Computed values

Within rev-vdW-DF2//r2SCAN+rVV10, RuCpEt(CO)2 adsorbed on α-cristobalite SiO2(101) with 4.9 single silanols per nm² (coverage 0.61 per nm², intact) (remark: the same calculation in r2SCAN+rVV10 missed its lab check) is found to have an Ead (negative values indicate attraction to the surface) of -0.68 eV.

Within HSE06-D3//r2SCAN+rVV10, WOCl4 adsorbed on hydroxylated α-Al2O3(0001), with 15.3 bridging OH per nm² (coverage 0.73 per nm², intact) (remark: not checked against measurements; a bond of the surface opens) is found to have an Ead (negative values indicate attraction to the surface) of -1.31 eV.

Within ωB97M-V//r2SCAN+rVV10, SiMe3(NMe2) adsorbed on Si(111), with one H on each top Si atom (coverage 0.87 per nm², intact) (remark: not checked against measurements) is found to have an Ead (negative values indicate attraction to the surface) of -0.45 eV.

adsorbed NH₃ on Ru(0001) with preadsorbed O at 5.9 atoms/nm² (1.02 nm² cell) was studied in r2SCAN+rVV10//rev-vdW-DF2 (remark: the same calculation in rev-vdW-DF2 missed its lab check on clean surfaces), where its adsorption energy, with more negative values meaning stronger binding equals -1.70 eV and its adsorption energy relative to that on the clean surface (positive = destabilized) equals -0.40 eV.

adsorption structure of N₂ on bare, non-hydroxylated m-HfO₂(-111) (coverage 0.76 per nm², intact) was studied in RPBE-D3//r2SCAN+rVV10, where its Ead (negative values indicate attraction to the surface) equals -0.23 eV.

Within rev-vdW-DF2//r2SCAN+rVV10, N₂ on the pristine bixbyite Y₂O₃ (111) surface (coverage 0.52 per nm², intact) is found to have an Ead (negative values indicate attraction to the surface) of -0.26 eV.

Within r2SCAN+rVV10//rev-vdW-DF2, Al(CH3)2Br adsorbed on Mo(321) (remark: the same calculation in rev-vdW-DF2 missed its lab check; some starts fell apart, so it may be short-lived) is found to have an adsorption energy, with more negative values meaning stronger binding of -3.29 eV and a formation energy taking Al(s), HBr(g), CH₄(g) and H₂(g) as the reference states of -3.06 eV.

CpH adsorbed on Ir(111), with a quarter layer of O in fcc hollows (2×2) (coverage 0.98 per nm², intact) was studied in r2SCAN+rVV10 (remark: not checked against measurements; a bond of the surface opens), where its Ead (negative values indicate attraction to the surface) equals -1.96 eV.

InCp adsorbed on hydroxylated wurtzite ZnO(0001), with 5.6 bridging OH per nm² (coverage 0.92 per nm², intact) was studied in ωB97M-V//r2SCAN+rVV10 (remark: not checked against measurements; partly dissociated, with a bond stretched by over 18%; the slab has an unscreened polarization field; a bond of the surface opens), where its Ead (negative values indicate attraction to the surface) equals -1.21 eV.

adsorbed HCl on the aluminum-terminated (001) surface of θ-phase CuAl₂ precovered by 5.5 chlorine atoms per square nanometer (1.46 nm² cell) was studied in RPBE//rev-vdW-DF2 (remark: the same calculation in rev-vdW-DF2 missed its lab check on clean surfaces; an adsorbed state may be short-lived), where its adsorption energy, with more negative values meaning stronger binding equals 0.04 eV.

Within r2SCAN+rVV10, H(ads) on bare In₀.₅Ga₀.₅As(110), atomic adsorption (coverage 0.69 per nm²) (remark: this method missed its lab check; the alloy is an ordered stand-in) is found to have an Ead (negative values indicate attraction to the surface) of -1.87 eV and an adsorption energy using one-half the total energy of free H₂ as the zero of 0.46 eV.

AlMe3 adsorbed on β-Si3N4(10-10) with 4.5 NH2 and 4.5 NH per nm² (coverage 0.76 per nm², intact) was studied in r2SCAN+rVV10 (remark: not checked against measurements; counts from the monomer, though the vapour can be largely dimers), where its Ead (negative values indicate attraction to the surface) equals -1.61 eV.